Simulation summary

When BaMg2Pt (#160) is calculated with PBEsol, the elastic constant C13 is 21.20 GPa, the elastic constant C33 is 48.24 GPa, the elastic constant C44 is 10.49 GPa, the Drude plasma energy (mean over directions) is 3.981 eV, the Drude plasma energy (in the basal plane) is 4.405 eV and the Drude plasma energy (along c) is 2.953 eV.
We ran HSE06 on AlInSiS (Cc) (remark: doubtful: it includes the strain energy of another functional's geometry) and found that its energy of mixing from Al2SiS and In2SiS in the I-42d structure is -8.886 meV/atom.